Compound; Space group; Method; Net moment [μB/atom]
triclinic Al4GeSe3S; No. 1; r2SCAN+rVV10; 0.00